Task: estimate the r²SCAN+rVV10 result for a shorted capacitor of polar (Pca21) Hf0.5Zr0.5O2 (001) between O-ended RuO2(100) electrodes (4 cation planes thick, ordered alloy, rutile RuO2 strained to fit the film, abrupt single-domain model, polarization counted from cubic fluorite, polarity named as it started, at the interface that the polarization points toward) (remark: not checked against measurements; the film distorted out of its phase; the film reconstructed here).
Answer: areal density of contacts between zirconium in the film and ruthenium in the electrode 7.6 per nm², length of the shortest contact between zirconium in the film and ruthenium in the electrode 2.96 Å and average length of interfacial contacts between Zr atoms of the film and Ru atoms of the electrode 3.27 Å